- Y₂Si₂O₇ (space group P2₁/m): AK13 calculated widest gap near the Fermi level 6.875 eV, calculated gap between filled and empty levels 6.875 eV
- GaAl₃B₂P₆ (space group C2), As substituting for P (As(P)) (next to 2 Al and 2 B), sublattice concentration 1/18: TPSSh calculated widest gap near the Fermi level 1.475 eV, calculated gap between filled and empty levels 1.475 eV